First-principles data

At the PBEsol+DMFT level, neutral V<sub>Al</sub> in cubic CrIrAl<sub>2</sub> (Fm-3m, #225) (periodic cell with 32 atoms) shows a largest lasting magnetic moment of any d shell in the paramagnetic regime of 3.333 μB and a largest instantaneous d-electron local moment of 3.578 μB. At the PBEsol+DMFT level, tetragonal La<sub>2</sub>FeCoSn<sub>2</sub>N<sub>2</sub> (P-4m2, #115) shows a largest lasting magnetic moment of any d shell in the paramagnetic regime of 1.955 μB, a largest instantaneous d-electron local moment of 2.328 μB and a ratio of the quasiparticle effective mass to the band mass of 2.748. At the PBEsol+DMFT level, Hf<sub>Ta</sub> in tetragonal TaMnPt<sub>2</sub> (I4/mmm, #139) (site fraction 1/9) shows a largest lasting magnetic moment of any d shell in the paramagnetic regime of 2.933 μB and a largest instantaneous d-electron local moment of 3.238 μB. According to PBEsol+DMFT, a thin (001)-oriented layer of Fe<sub>2</sub>Pd<sub>6</sub>Ag (thickness: approx. 8 Å, indexing: ordered cell, substitution: Co for outermost Fe) has a largest lasting magnetic moment of any d shell in the paramagnetic regime of 1.981 μB and a largest instantaneous d-electron local moment of 2.066 μB.